Calculated properties

compound	symmetry	case	theory	remark	result	observed
orthorhombic zirconium chromium silicide ZrCrSi	Pnma	-	r²SCAN, from the Fermi surface	-	mean plasma energy ħω_p 2.73 eV	-
tetragonal Ra2Ba2P2O	I4/mmm	-	r²SCAN+rVV10	-	calculated direct band gap 0.92 eV	-
monoclinic Lu(NH3)I3	Pm	-	r²SCAN+D3	-	calculated density 4.57 g/cm^3; decomposition energy (negative if stable) 6 meV/atom	-
tetragonal CdAl2SiAs4	I-42m	-	r²SCAN	-	optical dielectric constant 9.58	-
hexagonal zirconium titanium molybdenum antimonide Zr3Ti3MoSb2	P-62m	-	r²SCAN	the magnetic order is undecided	largest atom-resolved magnetic moment 0.39 μB; volume magnetization μ0M 0.00 T; abs((N_↑ − N_↓)/(N_↑ + N_↓)) at EF 0.0 %; FM stabilisation energy against the most favourable competing order -1.4 meV per magnetic atom	-
KW2O6	P4/m	-	r²SCAN	-	ΔHf -2.38 eV atom⁻¹	-
cubic Y-Th compound Y3Th	Pm-3m	-	r²SCAN	-	ΔHf 0.08 eV atom⁻¹	-
cubic Ca3AsBr3	Pm-3m	-	DD-RSH-CAM with spin-orbit coupling	-	calculated DD-RSH-CAM minimum direct gap minus fundamental gap 0.00 eV	-
monoclinic CaNbO3(OH)	Cm	-	r²SCAN	-	volume 12.7 Å^3/atom	-
LaPO4	P21/c	-	HSE06	-	calculated direct band gap 7.61 eV	band gap = 8.7 eV
monoclinic Li3(NH2)2Br	C2	-	HSE06+D3	-	magnetization M 0.00 μB/atom	-
tetragonal Mg-Pt compound MgPt	P4/mmm	-	PBEsol	-	ρ(300 K) 2.6 μΩ cm	-
ZrNbC2	R-3m	-	PBEsol	-	volume 11.8 Å^3/atom	-
orthorhombic sodium barium oxide NaBa2O	Cmme	-	PBEsol	-	electron-phonon-coupling-weighted log-average phonon energy 8.4 meV; λ⟨ω²⟩ 32 meV²	-
trigonal Ge2Te3I4	P-3m1	-	r²SCAN+D4	-	DOS effective mass of electrons mde 0.25 m_e; smallest vertical gap to the next band up among states near the conduction band edge 0.28 eV; smallest principal value of the conduction-band effective mass tensor 0.12 m_e; energy separation to the next conduction band at the CBM 0.41 eV; m*_DOS,h 3.18 m_e; closest approach in energy of the top valence band to the next lower band around the VBM 0.01 eV	-
C15 LaIr2	-	-	linear response in PBEsol	-	λep 0.25	-
AgAsS2	Cmc21	-	r²SCAN+rVV10	-	magnetization M 0.00 μB/atom	-
orthorhombic lithium copper vanadium sulfide LiCu2VS4	Fmm2	-	r²SCAN	-	calculated density 3.24 g/cm^3; decomposition energy (negative if stable) 16 meV/atom; cohesive energy per atom 4.12 eV atom⁻¹	-
orthorhombic Sr-Mg-Hg compound SrMg2Hg	Cmcm	-	r²SCAN	-	hyperbolic bandwidth 0.00 eV; chroma 4; L* value 85; a* (redness/greenness) -2; b* component in CIE L*a*b* color space -4; plasma energy (minimum over polarisation directions) 3.43 eV	-
monoclinic potassium nitride KN3	C2/m	gap: HSE06, wavelength: 589, thickness: 500	r²SCAN+rVV10 with independent particles and HSE06's gap	-	high-frequency dielectric constant ε∞ in the independent-particle approximation 3.08	KN3 (I4/mcm): electronic permittivity = 2.3
rhombohedral scandium selenide Sc2Se3	R-3	-	PBEsol	-	magnetization M 0.00 μB/atom	-
monoclinic Hg3ZrS2Cl6	P2_1/c	-	a calculation of effective masses (r²SCAN on HSE06+D3's structure, without spin-orbit coupling)	-	splitting between the spin-up and spin-down valence band maxima 0.00 eV	-
rhombohedral gallium sulfide Ga2S3	R-3m	-	HSE06	-	calculated band gap 1.04 eV	Ga2S3 (α, monoclinic, Cc): optical gap = 3.44 eV
rhombohedral La2Ge2NH	R3m	-	r²SCAN	-	magnetization M 0.00 μB/atom	-
tetragonal CoSi3P4	I-42m	-	a learned potential, quasi-harmonic to first order, on a structure that the potential relaxed and DFT didn't	-	axial thermal expansivity (1/c)(dc/dT) at 300 K from an ML potential -1.3 ppm/°C	-
hexagonal lithium rhodium phosphide LiRh6P4	P-6m2	-	linear response in PBEsol	-	λep 0.45	-
hexagonal barium strontium oxide BaSrO2	P6_3/mmc	temperature: 300, carriers: holes, doping: 19	AMSET in r²SCAN with spin-orbit coupling	-	p-type Seebeck coefficient S (10¹⁹ cm⁻³, 300 K, AMSET) 361 μV K⁻¹	-
LiSr2PdH5	P4mm	-	r²SCAN	-	calculated density 4.38 g/cm^3; decomposition energy (negative if stable) 37 meV/atom; cohesive energy per atom 2.90 eV atom⁻¹; DOS at EF 0.07 per eV per atom	-
rutile MgF2	P4_2/mnm	-	Boltzmann equation in r²SCAN	-	r2SCAN BTE lattice thermal conductivity at 300 K, averaged over x, y and z 22.31 W/(m K)	thermal conductivity = 14.7 W/(m K) (polycrystal, hot-pressed)
hexagonal Ir-Al compound IrAl3	P6_3/mmc	-	r²SCAN	-	calculated density 7.42 g/cm^3; decomposition energy (negative if stable) -15 meV/atom; cohesive energy per atom 5.22 eV atom⁻¹; DOS at EF 0.22 per eV per atom	-
CaLuSe2	R-3m	-	r²SCAN	-	ΔHf -2.04 eV atom⁻¹	-
tetragonal Hg2GeSe4	I-4	-	r²SCAN+rVV10	-	electron Fröhlich coupling constant α 0.45; Fröhlich polaron binding energy for electrons 6.9 meV; Fröhlich αh 1.06; Fröhlich polaron binding energy for holes 16.5 meV; ε_static (polaron model input) 17.3; mean LO-phonon energy ELO 15 meV	-